{"formula": "SiHMe3 adsorbed on bare rutile SnO2(110)", "case": "molecular adsorption, coverage 0.78 nm⁻²", "xc": "r²SCAN+rVV10", "remark": "at best metastable, as a reacted form is lower in r2SCAN+rVV10", "adsorbate net charge from Bader analysis [e]": 0.17, "adsorption-induced vacuum level shift [eV]": -1.01}